First-principles data

compound & space group & case & theory & remark & result \\
\hline
ordered K$_{0.5}$Na$_{0.5}$F & R$\bar{3}$m & strained +2.25% in shear between [11$\bar{2}$0] and [0001] & vdW-DF-cx & - & strain energy 0.661 meV atom⁻¹; shear stress σ$_s$ 0.616 GPa \\
SiNbTa$_2$O$_8$ & P$\bar{4}$m2 & - & GGA-PBE & doubtful & mean density of states in a window of roughly ±0.4 eV centred on E$_F$ 0.642 states/eV per atom \\
TiSi$_2$O$_6$ & C222 & (100) plane strained biaxially by +2.4%, remaining dimensions unchanged & DFT-LDA & - & orientationally averaged effective hole mass (harmonic average) 2.181 m0; average in-plane stress (tensile positive) 5.819 GPa \\
W$_4$Cr intermetallic & R$\bar{3}$m & ε$_{biax}$ = -3% in the (11$\bar{2}$0) plane & GGA-PBE & - & lattice strain perpendicular to the (11$\bar{2}$0) planes 2.551 % \\
epsilon-Ti$_2$N & - & - & MACE-MPA-0 (machine-learned potential) & - & K$_0$ 206 GPa \\
MgScGaO$_4$ (magnesium scandium gallium oxide) & R3m & uniaxial strain ε = +4.5% along [0001] & optB86b-vdW & - & orientationally averaged effective hole mass (harmonic average) 2.696 m0; strain energy 11.78 meV atom⁻¹; uniaxial stress (tension positive) 7.653 GPa \\
Sr2TiSnO6 & P4/mcc & - & GGA-PBE & - & atomic volume 12.9 A^3/atom \\
TiCO$_4$ & P6$_3$mc & - & GGA-PBEsol & - & calculated bandgap 3.53 eV \\
ordered SnS$_{0.5}$Te$_{0.25}$Se$_{0.25}$ & Pm & - & GGA-PBEsol & - & atomic volume 26.5 A^3/atom \\
TaWS2Te2 & Cm & - & rev-vdW-DF2 & - & atomic volume 21.9 A^3/atom \\
ordered Sr$_{0.5}$Ca$_{0.5}$RuO$_3$ & I$\bar{4}$2m & ε$_{biax}$ = +3% in the (001) plane & DFT-LDA & - & mean density of states in a window of roughly ±0.2 eV centred on E$_F$ 0.774 states/eV per atom; maximum site-projected spin moment 0.000 μB \\
CrVO$_3$ (chromium vanadium oxide) & R3c & - & r²SCAN & doubtful: two programs disagree under PBEsol & magnetic moment 1.00 μB/atom \\
RbYS$_2$ (rubidium yttrium sulfide) & R$\bar{3}$m & ε$_{biax}$ = -1% in the (11$\bar{2}$0) plane & PET-OMAD-S (machine-learned potential) & - & min. optical phonon freq. at Γ (imag. as negative) 79.29 cm-1 \\
MoVS$_3$Te & Pmn2$_1$ & - & PBE+D3(BJ) & - & crystallographic density D$_x$ 5.532 g/cm^3; mean NN distance 2.413 Å; a-axis lattice constant 3.235 Å; b-axis length 5.583 Å; lattice parameter c 12.32 Å; mean distance between the molybdenum site and the 4 closest atoms 2.382 Å \\
ordered Sn$_{0.5}$Si$_{0.5}$O$_2$ & C2 & ε$_{biax}$ = -3% in the (001) plane & rigid-ion Morse (force field) & doubtful: it relaxed to a cell whose proportions differ from the given one's by over 8% & average in-plane stress (tensile positive) -1.418 GPa \\
LaNi$_2$SnGe (lanthanum nickel tin germanide) & I4mm & - & DFT-LDA & doubtful: it includes the strain energy of another functional's geometry & formation energy from the elements -0.61 eV/atom \\